Calculated properties

| crystal | symmetry | method | remark | mean electron mass [electron masses] |
|---|---|---|---|---|
| As1 Cd4 Cs2 K2 P3 | Cm, No. 8 | HISS | - | 0.11 |
| In1 Na3 O6 Tl2 | C2/m, No. 12 | r2SCAN+D3(BJ)-ATM | - | 0.27 |
| MgCd2Be2Te5 | I-4m2 | r2SCAN+SOC | - | 0.18 |
| La2 O6 Pt1 Zn1 | R3̄, No. 148 | r2SCAN+rVV10 | - | 1.21 |
| La1 P1 Pd1 | F4̄3m, No. 216 | PBEsol | - | 0.42 |
| Bi1 F6 Hg1 Na1 | P3, No. 143 | PBEsol | - | 2.46 |
| Fr2KYI6 | Fm-3m | LDA+SOC | doubtful | 0.91 |
| As1 B5 P1 Sb3 | R3m, No. 160 | PBEsol | - | 0.32 |
| Zr2S4Br3Cl | P1 | HSE06+D3(BJ) | - | 2.49 |
| Cd5 Mg1 S4 Te2 | Pmm2, No. 25 | r2SCAN+D3(BJ)-ATM | - | 0.15 |
| F6 Na2 Pt1 | Fm3̄m, No. 225 | PBEsol | - | 1.45 |
| Mg1 O2 V1 | C2/m, No. 12 | WC | doubtful: the gap is so narrow that the bands may be inverted | 1.13 |
| MgAl2GeN4 | I-42m | r2SCAN | - | 0.34 |
| Cd1 Mg2 O6 Zn3 | P1, No. 1 | r2SCAN | - | 0.25 |
| Pb2 Se3 Te1 Zn2 | Cm, No. 8 | optPBE-vdW | doubtful | 0.24 |
| Al2 Na2 O1 Se3 | C2, No. 5 | r2SCAN | - | 0.27 |
| Mg3 N6 Ti1 Zr2 | C2/m, No. 12 | optB88-vdW | doubtful | 0.41 |
| Cs1 O4 Ta1 Tl2 | Cm, No. 8 | r2SCAN | - | 0.87 |
| As1 Be1 P1 Sn1 | I2₁2₁2₁, No. 24 | HSE03 | - | 0.31 |
| Cd1 Ga1 Sb1 Te1 | R3m, No. 160 | r2SCAN | doubtful: the gap is so narrow that the bands may be inverted | 0.02 |
| ScTaO4 | Cmc21 | HSE06 | doubtful | 1.83 |
| Br1 Li2 N3 | P4/mbm, No. 127 | r2SCAN | - | 0.72 |
| Rb2SrCdCl6 | Fm-3m | r2SCAN+D3(BJ) | - | 0.41 |
| In3AlP2Sb2 | Pmm2 | r2SCAN+SOC | - | 0.06 |